DFT results

| crystal | space group | case | method | result |
|---|---|---|---|---|
| B4NAs3 | No. 38 | - | SevenNet-0 (machine-learned potential) | frequency of the lowest Γ-point optical mode (negative values denote imaginary frequencies) -436.7 cm^-1 |
| ScAgCuIn | No. 216 | - | HSE | frequency of the lowest Γ-point optical mode (negative values denote imaginary frequencies) 104.0 cm^-1 |
| Nb5Fe | No. 123 | -0.8% (001) biaxial strain | GGA-PBEsol | frequency of the lowest Γ-point optical mode (negative values denote imaginary frequencies) 68.58 cm^-1 |
| WTi2C2Si | P63/mmc | - | HSE | frequency of the lowest Γ-point optical mode (negative values denote imaginary frequencies) 67.14 cm^-1 |
| Ba3Ti2Se6 | No. 139 | in the Ba3Ti2S6 lattice | MACE-MPA-0 (machine-learned potential) | frequency of the lowest Γ-point optical mode (negative values denote imaginary frequencies) 35.99 cm^-1 |
| VNbC2 | P-6m2 | on the lattice of TaNbC2 | GGA-PBEsol | frequency of the lowest Γ-point optical mode (negative values denote imaginary frequencies) 242.6 cm^-1; e-ph resistivity at 300 K (I ∥ ab) 48.48 uOhm cm; phonon resistivity ρ_ph parallel to c at T = 300 K 20.32 uOhm cm; electron-phonon coupling strength λ 1.226; electronic mean free path ℓ at 300 K 3.144 nm |
| RuPd5 | No. 189 | - | r²SCAN | frequency of the lowest Γ-point optical mode (negative values denote imaginary frequencies) 90.55 cm^-1 |
| L12 TaCo3 | - | - | rev-vdW-DF2 | frequency of the lowest Γ-point optical mode (negative values denote imaginary frequencies) 168.6 cm^-1 |
| AgHg2GaS4 | No. 121 | (001) plane strained biaxially by +2%, remaining dimensions unchanged | HISS+SOC | frequency of the lowest Γ-point optical mode (negative values denote imaginary frequencies) 31.25 cm^-1 |
| vanadium diboride (VB2) | No. 166 | uniaxial strain ∥ [0001]: -0.8% | GGA-PBEsol | frequency of the lowest Γ-point optical mode (negative values denote imaginary frequencies) 293.7 cm^-1 |
| SnMoS2Se2 | No. 187 | - | rVV10 | frequency of the lowest Γ-point optical mode (negative values denote imaginary frequencies) -40.51 cm^-1 |
| Ca2Pb3O8 | C2/m | at 5 GPa | GGA-PBEsol | frequency of the lowest Γ-point optical mode (negative values denote imaginary frequencies) 69.51 cm^-1; average high-frequency dielectric constant 4.618; direction-averaged n(0) 2.149 |